Computed values

bare Ru(0001) surface, C atom (bonded to F, and to 3 Ru of the surface) of intact adsorbed CF, coverage 0.99 per nm²
functional: RPBE ΔSCF on r2SCAN+rVV10 geometries
remark: not checked against measurements
carbon 1s core-electron binding energy shift (ΔCEBE) from C bonded to 4 H in gaseous CH4, after addition of the work function of the surface without adsorbate: -1.09 eV

Cl adatom on Si-precovered tetragonal MoSi2(112) (Si termination plus 7.3 Si adatoms/nm²), 1.24 nm² cell
functional: rev-vdW-DF2
remark: this method missed its lab check on clean surfaces; the surface itself rearranges; the layer rearranges into a lower form than its reference; the search may have missed a lower arrangement of the layer
ΔE_ads (negative for stable adsorption): -3.61 eV
shift in adsorption energy vs. the clean surface (positive if weaker): 0.17 eV